Computed values

## ScInF6 (#148)
DFT-r2SCAN results
ε_elec from r2SCAN: 2.17

## RbMoSbO6 (#46)
DFT-r2SCAN results
ε_elec from r2SCAN: 3.95

## lithium calcium silicate (#121)
DFT-r2SCAN results
ε_elec from r2SCAN: 2.90

## Mg2CdS3 (#9)
DFT-r2SCAN results
ε_elec from r2SCAN: 4.25

## CuGaI4 (#112)
DFT-r2SCAN results
ε_elec from r2SCAN: 4.91

## ZnScGaO4 (P2/m)
DFT-r2SCAN results
ε_elec from r2SCAN: 4.01

## TlAsO2 (#29)
DFT-r2SCAN results
ε_elec from r2SCAN: 4.73

## Ag2InGaTe4 (#82)
DFT-r2SCAN results
ε_elec from r2SCAN: 9.82

## VO(AsO4) (Cc)
DFT-r2SCAN results
ε_elec from r2SCAN: 4.34

## Ag2MgGeO4 (#82)
DFT-r2SCAN results
ε_elec from r2SCAN: 4.13

## Mg2In2Te5 (C2)
DFT-r2SCAN results
ε_elec from r2SCAN: 6.95

## silver sulfite (#14)
DFT-r2SCAN results
ε_elec from r2SCAN: 4.25

## ordered Sn0.75Si0.25O2 (#71)
DFT-r2SCAN results
ε_elec from r2SCAN: 3.95

## YTa3O9 (#11)
DFT-r2SCAN results
ε_elec from r2SCAN: 4.83

## tribarium silicate (#140)
DFT-r2SCAN results
ε_elec from r2SCAN: 3.58

## YGaO3 (#148)
DFT-r2SCAN results
ε_elec from r2SCAN: 4.04

## CsYZnTe3 (#63)
DFT-r2SCAN results
ε_elec from r2SCAN: 6.07

## K4ZnBi2 (#20)
DFT-r2SCAN results
ε_elec from r2SCAN: 6.43

## Ca3GaN3 (#176)
DFT-r2SCAN results
ε_elec from r2SCAN: 5.83

## Ga3SiCN3 (#6)
DFT-r2SCAN results
ε_elec from r2SCAN: 5.60

## HgCd2S3 (#9)
DFT-r2SCAN results
ε_elec from r2SCAN: 6.58

## HfSnO4 (#65)
DFT-r2SCAN results
ε_elec from r2SCAN: 4.18

## MgHgSi2P4 (#82)
DFT-r2SCAN results
ε_elec from r2SCAN: 9.74

## bismuth tungstate (#12)
DFT-r2SCAN results
ε_elec from r2SCAN: 6.17